DFT (r2SCAN) gives a N–N defect pair (N_O–N_O) in sinoite (Si2N2O) (charge +2, atom: N with 1 N at 1.27 Å and 2 Si at 1.95 Å, part of the defect) a ground-state Bader charge of N of -0.84 e.
r2SCAN on r2SCAN+rVV10 geometries predicts that an N atom (bonded to 2 C) of intact adsorbed 1,2,4-triazole on adsorbate-free Co (0001) facet (coverage 1.19 per nm²) (remark: a charge-transfer final state, so the main line may lie higher) has a Q_Bader of N (final state, incl. core-hole charge) of -1.17 e and a screening electrons gained by the adsorbate with the core hole (Bader count, which overstates charge transfer) of 0.70.
r2SCAN on r2SCAN+rVV10 geometries predicts that an N atom (bonded to 2 C and Ta; one of 3 alike) of intact adsorbed Ta(NtBu)(NEt2)3 on am-Al2O3 with a surface OH concentration of 7.2 per nm² (coverage 0.45 per nm²) (remark: one small patch, and a learned potential made the glass; the surface is metastable, as it has a lower form; at best metastable, as a reacted form is lower) has a Bader charge on N in the ground state of -1.26 e, a Q_Bader of N (final state, incl. core-hole charge) of -1.19 e, a screening electrons gained by the adsorbate with the core hole (Bader count, which overstates charge transfer) of 0.10 and a difference between the highest and lowest initial-state N 1s shifts of like atoms of 0.28 eV.
DFT (r2SCAN) gives a Hf–H defect pair (Hf_Al–H_i) in wurtzite AlN [P63mc] (charge 0) a mean Bader charge per atom for 3 N atoms lying 2.0 Å from the defect center of -2.19 e, a mean Bader charge per atom for 2 Al atoms lying 2.3 Å from the defect center of 2.41 e, a mean Bader charge per atom for 2 Al atoms lying 2.8 Å from the defect center of 2.40 e, a mean Bader charge per atom for 3 N atoms lying 2.9 Å from the defect center of -2.38 e, an atoms-in-molecules (AIM) charge of one nitrogen atom 3.0 Å from the defect's center of -2.25 e and an atoms-in-molecules (AIM) charge of one aluminum atom 3.3 Å from the defect's center of 2.40 e.
r2SCAN on r2SCAN+rVV10 geometries predicts that an N atom (in C6H17N3Zr; bonded to 2 C and Zr; N-C 1.35 to 1.46 Å, N-Zr 2.10 Å) of the adsorbed product of the step O-Zr(NMe2)3* + H → O-Zr(NMe2)2(NMeCH2)* + H2 (earlier: Zr(NMe2)4 binds at O-H and loses NMe2 as HNMe2) on α-cristobalite SiO2(101) slab with single (Q3) silanols at a coverage of 4.9 nm⁻² (coverage 0.61 per nm²) (remark: the product may have lower forms) has a Bader charge on N in the ground state of -1.35 e, a Q_Bader of N (final state, incl. core-hole charge) of -1.25 e and a screening electrons gained by the adsorbate with the core hole (Bader count, which overstates charge transfer) of 0.12.
r2SCAN on r2SCAN+rVV10 geometries predicts that an N atom (bonded to 2 C and Mo, and to Mo of the surface; one of 3 alike) of intact adsorbed Mo(NMe2)4 on adsorbate-free Mo (110) facet (coverage 0.89 per nm²) (remark: partly dissociated, with a bond stretched by over 18%) has a Bader charge on N in the ground state of -1.19 e, a Q_Bader of N (final state, incl. core-hole charge) of -1.18 e, a screening electrons gained by the adsorbate with the core hole (Bader count, which overstates charge transfer) of 0.72 and a difference between the highest and lowest initial-state N 1s shifts of like atoms of 0.22 eV.
DFT (r2SCAN) gives a C–H defect pair (C_B–H_i) in BN [F-43m] (charge -2) an atoms-in-molecules (AIM) charge of one nitrogen atom 2.9 Å from the defect's center of -2.19 e and a mean Bader charge per atom for 3 N atoms lying 4.0 Å from the defect center of -2.19 e.
r2SCAN on r2SCAN+rVV10 geometries predicts that an N atom (in C12H29N3Ta; bonded to 2 C and Ta; one of 2 alike) of the adsorbed product of the step O-H* + Ta(NtBu)(NEt2)3 → O-Ta(NtBu)(NEt2)2* + HNEt2 on hydroxylated hexagonal La2O3(0001) (10.0 OH/nm²) (coverage 0.83 per nm²) (remark: one of several forms of this termination; the surface is metastable, as it has a lower form; the product may have lower forms) has a Bader charge on N in the ground state of -1.25 e and a difference between the highest and lowest initial-state N 1s shifts of like atoms of 0.05 eV.
r2SCAN on r2SCAN+rVV10 geometries gives an N atom (in C9H24N3Zr; bonded to 2 C and Zr, and to Ti of the surface; one of 2 alike) of the adsorbed product of the step Zr(NEtMe)4 → Zr(NEtMe)3* + NEtMe* on clean (100) surface of TiN (coverage 0.86 per nm²) (remark: the product may have lower forms; the hole is probably overscreened in this small cell) a Q_Bader of N (final state, incl. core-hole charge) of -1.22 e and a screening electrons gained by the adsorbate with the core hole (Bader count, which overstates charge transfer) of 0.67.
r2SCAN on r2SCAN+rVV10 geometries predicts that an N atom (bonded to 2 C and Sn, and to Ga of the surface; one of 2 alike) of intact adsorbed Sn(NMe2)4 on clean (10-10) surface of GaN (coverage 1.01 per nm²) has a Bader charge on N in the ground state of -1.26 e, a Q_Bader of N (final state, incl. core-hole charge) of -1.20 e, a screening electrons gained by the adsorbate with the core hole (Bader count, which overstates charge transfer) of 0.29 and a difference between the highest and lowest initial-state N 1s shifts of like atoms of 0.19 eV.
r2SCAN on r2SCAN+rVV10 geometries gives an N atom (in C2H6N; bonded to 2 C, and to Sn of the surface) of reacted HfCp(NMe2)3 (split into C9H17HfN2 (on O) and C2H6N (on Sn)) on clean (110) face of SnO2 in the rutile structure (coverage 0.78 per nm²) (remark: other products may be lower) a Bader charge on N in the ground state of -1.21 e, a Q_Bader of N (final state, incl. core-hole charge) of -1.18 e and a screening electrons gained by the adsorbate with the core hole (Bader count, which overstates charge transfer) of 0.31.
r2SCAN on r2SCAN+rVV10 geometries predicts that an N atom (in NH; bonded to H, and to 3 Pt of the surface) of the adsorbed product of the step NH2* → NH* + H* (earlier: NH2 is adsorbed alone) on adsorbate-free Pt (111) facet (coverage 0.94 per nm²) (remark: the program warned about the relaxation's electronic state; the product may have lower forms) has a Bader charge on N in the ground state of -0.90 e, a Q_Bader of N (final state, incl. core-hole charge) of -1.05 e and a screening electrons gained by the adsorbate with the core hole (Bader count, which overstates charge transfer) of 0.97.
r2SCAN on r2SCAN+rVV10 geometries predicts that an N atom (in H6NSi3; bonded to 3 Si, and to Pd of the surface) of reacted trisilylamine (split into H6NSi3 (on Pd) and 3 × H (on Pd)) on adsorbate-free Pd (111) facet (coverage 0.95 per nm²) (remark: other products may be lower) has a Bader charge on N in the ground state of -2.14 e, a Q_Bader of N (final state, incl. core-hole charge) of -1.73 e and a screening electrons gained by the adsorbate with the core hole (Bader count, which overstates charge transfer) of 0.93.
r2SCAN on r2SCAN+rVV10 geometries gives an N atom (bonded to 2 C and Sn, and to Cu of the surface; one of 2 alike) of intact adsorbed Sn(NMe2)4 on adsorbate-free Cu (111) facet (coverage 0.67 per nm²) (remark: partly dissociated, with a bond stretched by over 18%; at best metastable, as a reacted form is lower) a Bader charge on N in the ground state of -1.17 e, a Q_Bader of N (final state, incl. core-hole charge) of -1.18 e and a screening electrons gained by the adsorbate with the core hole (Bader count, which overstates charge transfer) of 0.69.
r2SCAN on r2SCAN+rVV10 geometries predicts that an N atom (bonded to 2 C and Hf, and to Ru of the surface; one of 2 alike) of intact adsorbed Hf(NEtMe)4 on Ru(0001) slab with an ordered (2×2) overlayer of O adatoms in threefold hcp positions (¼ monolayer) (coverage 0.57 per nm²) has a Bader charge on N in the ground state of -1.18 e, a Q_Bader of N (final state, incl. core-hole charge) of -1.18 e, a screening electrons gained by the adsorbate with the core hole (Bader count, which overstates charge transfer) of 0.57 and a difference between the highest and lowest initial-state N 1s shifts of like atoms of 0.17 eV.
r2SCAN on r2SCAN+rVV10 geometries predicts that an N atom (bonded to H and 2 C, and to Ga of the surface) of intact adsorbed HNMe2 on clean (110) surface of GaAs (coverage 0.74 per nm²) has a Bader charge on N in the ground state of -1.22 e, a Q_Bader of N (final state, incl. core-hole charge) of -1.22 e and a screening electrons gained by the adsorbate with the core hole (Bader count, which overstates charge transfer) of 0.27.
r2SCAN on r2SCAN+rVV10 geometries gives an N atom (in C2H6N; bonded to 2 C, and to Ge of the surface) of the adsorbed product of the step Ta(NMe2)5 → Ta(NMe2)4* + NMe2* on clean Ge(100)-p(2×2) surface with asymmetric dimers (coverage 0.78 per nm²) (remark: the product may have lower forms) a Bader charge on N in the ground state of -1.25 e, a Q_Bader of N (final state, incl. core-hole charge) of -1.20 e and a screening electrons gained by the adsorbate with the core hole (Bader count, which overstates charge transfer) of 0.31.
r2SCAN on r2SCAN+rVV10 geometries predicts that an N atom (bonded to 2 C and Hf, and to Ta of the surface; N-C 1.47 Å, N-Hf 2.12 Å, N-surface Ta 2.35 Å) of intact adsorbed Hf(NMe2)4 on distorted cubic TaN(100) without adsorbates (coverage 0.65 per nm²) (remark: the thin slab distorts; the surface is metastable, as it has a lower form) has a Bader charge on N in the ground state of -1.31 e.
r2SCAN on r2SCAN+rVV10 geometries predicts that an N atom (bonded to 3 C, and to Ti of the surface) of intact adsorbed NEt3 on hydroxylated anatase TiO2(001), with 4.7 terminal OH per nm² (coverage 0.78 per nm²) (remark: the real surface's full reconstruction is left out; at best metastable, as a reacted form is lower) has a Bader charge on N in the ground state of -1.11 e, a Q_Bader of N (final state, incl. core-hole charge) of -1.13 e and a screening electrons gained by the adsorbate with the core hole (Bader count, which overstates charge transfer) of 0.18.
r2SCAN on r2SCAN+rVV10 geometries predicts that a surface N atom (bonded to 2 Si, and to Si of the adsorbate; 0.2 Å below the adsorbate-free surface's top heavy atom) beside intact adsorbed Si(OEt)4 on clean β-Si3N4(0001) slab (coverage 0.67 per nm²) (remark: the surface is metastable, as it has a lower form; partly dissociated, with a bond stretched by over 18%) has a Bader charge on N in the ground state of -2.28 e and a Q_Bader of N (final state, incl. core-hole charge) of -1.70 e.
DFT (r2SCAN) predicts that N bound to the C vacancy in V2AlC [P63/mmc] (N next to 6 V) has a Bader charge on N of -1.67 e and a V_Bader(N) of 9.4 Å³.
r2SCAN on r2SCAN+rVV10 geometries gives an N atom (in C8H20N2OTa; bonded to 2 C and Ta) of the adsorbed product of the step O-Ta(NtBu)(NEt2)2* + H2O → O-Ta(NtBu)(NEt2)(OH)* + HNEt2 (earlier: Ta(NtBu)(NEt2)3 binds at O-H and loses NEt2 as HNEt2) on monoclinic HfO2(-111) hydroxylated to 2.3 bridged and 2.3 terminal OH groups/nm² (coverage 0.76 per nm²) (remark: the product may have lower forms) a Bader charge on N in the ground state of -1.28 e, a Q_Bader of N (final state, incl. core-hole charge) of -1.20 e and a screening electrons gained by the adsorbate with the core hole (Bader count, which overstates charge transfer) of 0.24.
DFT (r2SCAN) predicts that an N atom (bonded to 1 Si at 1.86 Å and 5 Ti at 2.10 to 2.45 Å; bonded to the added Si; 0.9 Å into the electrode from the electrode's outer plane that the polarization points towards) at Si on Ti's site (in the electrode's outer plane that the polarization points towards) in a stack of TiN(111)/Hf0.5Zr0.5O2 (orthorhombic)/TiN(111) + 5.6 O/nm² (remark: one small model of the interface; the oxide has a head-to-head domain wall) has a Bader charge on N in the ground state of -2.01 e.
r2SCAN on r2SCAN+rVV10 geometries predicts that an N atom (in C4H10NSi; bonded to 2 C and Si) of reacted SiMe2(NMe2)2 (split into C4H10NSi (on Ti), 2 × H (on Ti) and C2H6N (on Ti)) on adsorbate-free Ti (0001) facet (coverage 0.84 per nm²) (remark: other products may be lower; the hole is probably overscreened in this small cell) has a Q_Bader of N (final state, incl. core-hole charge) of -1.33 e and a screening electrons gained by the adsorbate with the core hole (Bader count, which overstates charge transfer) of 0.65.